Calculated properties

A complex of Al-site Hf and Al-site Ga in wurtzite aluminium nitride (space group #186) (in its lowest form at each charge) was studied in r²SCAN (remark: not checked against measurements), where its transition level ε(0/+) measured from the VBM equals 4.32 eV, its rate of change with pressure of E_T − E_V for the (+1/0) level equals 10 meV/GPa and its pressure coefficient of the energy separation from the (+1/0) level up to the CBM equals 32 meV/GPa. Within HSE06, a P interstitial defect in stibnite antimony(III) sulfide (space group #62) (remark: a lower state may be missing; this method missed its lab check) is found to have a transition level ε(+/3+) measured from the VBM of 0.98 eV, a transition level ε(+/3+) measured down from the CBM of 0.86 eV, a transition level ε(-/+) measured from the VBM of 1.11 eV and a transition level ε(-/+) measured down from the CBM of 0.72 eV. Within DD-RSH-CAM, a Mn interstitial defect in zircon (ZrSiO4) (remark: a lower state may be missing; less sure for a partly filled d or f shell; this method missed its lab check) is found to have a transition level ε(0/+) measured from the VBM of 6.09 eV and a transition level ε(0/+) measured down from the CBM of 1.91 eV. Within DD-RSH-CAM, a Pd interstitial defect in InAl7N8 (space group #8) (an ordered alloy) (remark: a lower state may be missing; less sure for a partly filled d or f shell; this method missed its lab check) is found to have a transition level ε(2+/3+) measured from the VBM of 0.47 eV, a transition level ε(2+/3+) measured down from the CBM of 4.75 eV, a transition level ε(+/2+) measured from the VBM of 1.63 eV, a transition level ε(+/2+) measured down from the CBM of 3.58 eV, a transition level ε(0/+) measured from the VBM of 2.12 eV and a transition level ε(0/+) measured down from the CBM of 3.10 eV. Within HSEsol, a complex of O-site F and Y-site Ca in cubic yttrium(III) oxide (space group #206) (in its lowest form at each charge) (remark: not checked against measurements) is found to have a transition level ε(0/+) measured from the VBM of 0.29 eV, a rate of change with pressure of E_T − E_V for the (+1/0) level of -8 meV/GPa and a pressure coefficient of the energy separation from the (+1/0) level up to the CBM of 35 meV/GPa. Within PBEsol on r²SCAN geometries, W interstitial in carbon-doped oxide (SiCOH) with CH3:Si = 2:3 (mean over cells' lowest sites) (remark: not checked against measurements; the glass is a bond-switching model; this method may prefer other sites) is found to have a transition level ε(0/+) measured from the VBM of 2.03 eV. Pt on Al's site in Al7BN8 (space group Cm) (an ordered alloy, on the 4b site with 4 N neighbours at a mean 1.90 Å) was studied in G0W0 from r²SCAN + r²SCAN relaxation energies (remark: spin-orbit coupling matters here, and is left out; less sure for a partly filled d or f shell; the host's gap may be too narrow; not converged with the cell's size; not checked against measurements), where its transition level ε(+/2+) measured from the VBM equals 0.77 eV, its transition level ε(0/+) measured from the VBM equals 2.32 eV, its transition level ε(-/0) measured from the VBM equals 2.91 eV and its transition level ε(2-/-) measured from the VBM equals 3.71 eV. Within DD-RSH-CAM, Sb-site Se in zinc-blende gallium(III) antimonide (space group #216) (remark: an unsure finite-size correction; not converged with the cell's size; spin-orbit coupling matters here, and is left out; this method missed its lab check) is found to have a transition level ε(0/+) measured from the VBM of 0.93 eV and a transition level ε(0/+) measured down from the CBM of 0.09 eV. When GaSb (phase not stated) is measured, the defect level below the conduction band is 0.07 eV (for Se, 77 K, donor, electrical measurements).